Calculations on GaSiSe3 in P-31m with r2SCAN+rVV10 shifted to the HSE06 gap yield an index of refraction at 589 nm for light polarized perpendicular to the c-axis of 3.68 and a refractive index nc at 589 nm of 3.02.

With r2SCAN+U shifted to the HSE06 gap, we obtain for NaTiVF6 in C2/c a refractive index (589 nm, 5° from c) of 1.47, a refractive index n along [010] at λ = 589 nm of 1.52 and a 589 nm index of refraction with vibration direction approximately normal to (100) of 1.52.